| Compound | System | Method | Remark | Result |
|---|---|---|---|---|
| Si-Si bond cleavage in Si(SiH3)2(OH)-SiH3 (a cluster model of silicon) by HF2⁻ in aqueous solution | 1 further explicit water, etchant at 1 mol/L, associative path | LC-ωPBE-D3(BJ)/SMD//B3LYP-D4 | this method missed its lab check; in ωB97M-V/SMD it lies below a neighboring minimum, so is no barrier from that side; with so few waters the separated reactants lie too high, so the etchant seems too reactive | ΔG‡ for H transfer via TS3 measured from the separated reactants at 25 °C 82.2 kJ mol⁻¹ |
| gas-phase reaction Sn(iPr)(NMe2)3 → SnH(iPr)(NMe2)2 + MeN=CH2 | - | ωB97M-V//PBE0-D3(BJ) | not checked against measurements | ΔH‡_298K for a single step 236.3 kJ mol⁻¹; ΔG‡ (298 K, 1 bar), one step 239 kJ mol⁻¹; ΔG‡ (500 K, 1 bar), one step 239 kJ mol⁻¹; ΔG‡ (700 K, 1 bar), one step 238 kJ mol⁻¹ |